## HfWSe2Te2 in #187, [11-20] axis strained by +2%, remaining dimensions unchanged
DFT (PBEsol) results
mean density of states in a window of roughly ±0.2 eV centred on EF: 0.303 states/eV per atom

## Nb4S7Se in #8
PBE+D3(BJ) results
enthalpy of formation: -1.12 eV atom⁻¹

## ferroelectric sodium nitrite, sheared by +1.5% between the [001] and [100] axes
DFT (PBEsol) results
average nearest-neighbor distance: 1.566 Å
minimum first-shell coordination distance d_min of O: 1.267 Å
distance from O to its farthest first-shell neighbor: 1.267 Å

## Ca2ZrPbO6 in P4/mmm
DFT (PBEsol) results
lowest zone-center optical phonon frequency (negative if imaginary): -178.7 cm-1

## NbAlAs2Cl2 in #10, under 2 GPa
r2SCAN+D3(BJ) results
average volume per atom: 19.7 Å3/atom

## TiNbGe2 in Amm2
DFT (PBEsol) results
bulk modulus B: 149 GPa

## ZrCs2F4Br2 in #123, -1% axial strain in the [001] direction
SCAN results
remark: doubtful: it includes the strain energy of another functional's geometry
strain energy per atom: -1.549 meV atom⁻¹

## ScGa2InN4 in #156
DFT-LDA results
calculated smallest valence-to-conduction band gap at the same k-point: 1.065 eV

## Al4TeSe2S in #156
PBE+D3(BJ) results
average volume per atom: 25.1 Å3/atom

## Ti2ZrPb3O9 in #6, -0.5% axial strain in the [010] direction
r2SCAN meta-GGA results
remark: doubtful
CBM effective mass: 1.13 m_0

## Hf4ScN5 in #87, -3% axial strain in the [110] direction
DFT (PBEsol) results
mean density of states in a window of roughly ±0.2 eV centred on EF: 0.267 states/eV per atom
strain energy per atom: 15.70 meV atom⁻¹
uniaxial stress σ (positive in tension): -15.24 GPa

## Cu2Co3Si in #212
DFT (PBE) results
unit-cell parameter a: 6.578 Å

## Ga2In2PAs2Sb in #25, +1.6% axial strain in the [001] direction
revPBE+D3(BJ) results
average volume per atom: 26.2 Å3/atom

## BaSrTi2O6 in P4/mmm
r2SCAN meta-GGA results
average volume per atom: 12.3 Å3/atom

## wurtzite zinc sulphide, (0001) biaxial strain, ε = +2%
r2SCAN meta-GGA results
unit-cell parameter a: 3.879 Å
lattice constant c: 6.175 Å
crystallographic density Dx: 4.021 g/cm³
average nearest-neighbor distance: 2.343 Å
minimum first-shell coordination distance d_min of Zn: 2.343 Å
distance from Zn to its farthest first-shell neighbor: 2.360 Å
measured: unstrained ZnS (wurtzite 2H, P63mc): a = 3.82, c = 6.26 Å (synthetic), density = 4.09 g/cm³ (X-ray density)

## tin(IV) selenide (SnSe2), atomically thin sheet
DFT (PBE) results
valence band maximum below the vacuum level: 6.05 eV

## ε-iron monosilicide in #198
GW (G0W0@PBE) results
remark: doubtful: the step to a band edge, which was taken from another method's bands, may not hold here
calculated band gap Eg: 0.20 eV
measured: band gap = 0.05 eV (B20, at low temperature, approximate)

## Hf2S3Se, sheet
r2SCAN+SOC results
valence band maximum below the vacuum level: 6.32 eV

## Sn2Ag2Ni3Pd in #6
SevenNet-0 (machine-learned potential) results
VRH shear modulus G: 20.43 GPa
Young's modulus (Voigt–Reuss–Hill average): 58.03 GPa
Poisson's ratio from the Hill-averaged bulk and shear moduli: 0.420
longitudinal wave velocity of the polycrystalline aggregate: 3.893 km/s
transverse sound velocity vt of the polycrystalline aggregate: 1.444 km/s
Debye temperature (elastic): 195.4 K

## AlIn2Sb3 in #8
rev-vdW-DF2 results
total energy with respect to the Cm configuration with 44% unlike-atom pairs: -6.048 meV atom⁻¹

## rutile stannic oxide in #136, (001) biaxial strain, ε = +1%
PET-MAD-S 1.6 (machine-learned potential) results
remark: without LO-TO splitting
highest Γ-point phonon frequency: 742 cm-1
measured: unstrained SnO2 (rutile, P42/mnm): highest zone-centre phonon = 776 cm⁻¹ (B2g Raman)

## W2Mo2S3Se5 in P3m1
HSE06@PBE results
calculated band gap Eg: 1.00 eV

## GaAlN2 in #156
MACE-MPA-0+D3(BJ) (machine-learned potential) results
VRH shear modulus G: 106.8 GPa
Young's modulus (Voigt–Reuss–Hill average): 267.1 GPa
elastic modulus C11: 335.8 GPa
elastic modulus C12: 125.1 GPa
elastic modulus C13: 78.49 GPa
elastic modulus C33: 370.9 GPa

## zinc silicon nitride (ZnSiN2) in #160, same cell size and shape as ZnGeN2
DFT-LDA results
calculated smallest valence-to-conduction band gap at the same k-point: 0.448 eV